{"formula": "fcc Rh Σ3(112)[1-10] symmetric tilt GB with F solute", "case": "taking the place of rhodium atoms, 1.41 solute atoms per square nanometre", "xc": "r2SCAN + Landauer transport", "remark": "this method missed its lab check on pure metals' clean boundaries; may not be converged", "segregation-induced change in GB specific resistance [fΩ m²]": 0.063, "AR [fΩ m²]": 0.430, "1 − T̄ (T̄ = mean electron transmission probability) [%]": 49.9, "area-normalised Landauer conductance, G/A [×10¹⁵ S/m²]": 1.159}
{"formula": "clean ruthenium (0001) surface", "case": "(cyclopentadienyl)tris(dimethylamido)hafnium adsorbed on a full inhibitor layer of 3-hexyne (bound by hexyne → C6H9* + ½ H2; 3.2 per nm²), less one molecule per cell,, supercell area of 1.57 nm²", "xc": "rev-vdW-DF2//r2SCAN+rVV10", "remark": "not checked against measurements", "adsorption energy of the intact molecule, negative when bound [eV]": -0.65}
{"formula": "amorphous Si3N4, surface groups: 4.3 NH2/nm² + 4.3 NH/nm²", "case": "reaction N-H* + MoO2Cl2 → N-MoO2Cl* + HCl at a full inhibitor layer of CF3COOH (bound by CF3COOH + NH2* → C2O2F3* + NH3; 3.4 per nm²), lateral cell area 1.16 nm², under 10 Pa of gas", "xc": "transition-state theory on r2SCAN+rVV10", "remark": "not checked against measurements; its edge-sharing tetrahedra may be unusually reactive; one patch of a glass that a learned potential made; the slab has a lower form; with estimated vibrations", "log10 of the net turnover frequency in s⁻¹ at 250 °C, neglecting competing reactions": -5.7, "log10 of the net turnover frequency in s⁻¹ at 400 °C, neglecting competing reactions": -4.6, "log10 of the net turnover frequency in s⁻¹ at 550 °C, neglecting competing reactions": -3.8}
{"formula": "amorphous phase of In-Ga-Zn-O with 2:1:1 cation stoichiometry", "case": "O atom (bonded to 3 In at 2.07 to 2.12 Å), undefected host, quenched structure no. 3", "xc": "r2SCAN with semicore states", "remark": "such values missed their lab check; a learned potential made the glass", "¹⁷O quadrupolar coupling constant C_Q [MHz]": 2.83}
{"formula": "ZnO (zinc(II) oxide)", "sg": "P63mc", "case": "B4 structure, tensile axis ∥ [2-1-10], uniaxial stress state", "xc": "r2SCAN", "interatomic distance of the most elongated Zn-O neighbor pair at 12.5% strain in tension [Å]": 2.013, "interatomic distance of the most elongated Zn-O neighbor pair at 15% strain in tension [Å]": 2.025, "interatomic distance of the most elongated Zn-O neighbor pair at 17.5% strain in tension [Å]": 2.034, "interatomic distance of the most elongated Zn-O neighbor pair at 18.8% strain in tension [Å]": 2.037, "interatomic distance of the most elongated Zn-O neighbor pair at 20% strain in tension [Å]": 2.036}
{"formula": "amorphous phase of In-Ga-Zn-O with 1:3:2 cation stoichiometry", "case": "O atom (bonded to 1 In, 2 Ga and 1 Zn; to 1 In, 1 Ga and 1 Zn without the defect; 2.57 Å from the defect) at interstitial H (charge -1; as H on metal; nearest metals Zn at 1.7 Å, In at 1.8 Å, Ga at 2.8 Å, In at 3.2 Å and Zn at 3.2 Å)", "xc": "r2SCAN", "remark": "not checked against measurements; a learned potential made the glass; the structure isn't a minimum in HSE06; usually not the lowest form at this charge; without the cell's charged background, about 0.2 eV higher per unit of positive charge; with the core hole its sign may differ", "O 1s binding energy shift in the initial-state approximation, relative to the O mean in the pristine film [eV]": -0.12, "change in the atom's initial-state O 1s binding energy on introducing the defect [eV]": -0.06}
{"formula": "wurtzite GaN", "sg": "P63mc", "case": "Ti on Ga's site, charge 0, spin 1/2, about Cs symmetry, nucleus: N with 3 Ga at 1.93 to 1.94 Å and 1 Ti at 2.01 Å, 2.01 Å from the atom with the most spin, mean of 2 alike", "xc": "r2SCAN on HSE06 geometries", "e²Qq/h (¹⁴N) [MHz]": -1.62, "net spin within the atom's Voronoi cell [electrons]": 0.012}
{"formula": "gaseous WF5(hmds)", "case": "hmds: bis(trimethylsilyl)amido", "xc": "PBE0-D3(BJ)", "closest W-F separation between the central atom and its ligands [Å]": 1.854, "largest W-F separation between central W and a ligand F [Å]": 1.883, "interatomic distance between the central tungsten atom and the nitrogen atom of the ligand [Å]": 1.900, "intrinsic atomic orbital partial charge on the central tungsten [e]": 2.32, "Q_Bader of the central W [e]": 3.40}